[r2SCAN] CaZrS₂ (R3̄m): magnetic moment = 0.00 μ_B/atom
[r2SCAN] TiAu₄ (I4/m): magnetic moment = 0.00 μ_B/atom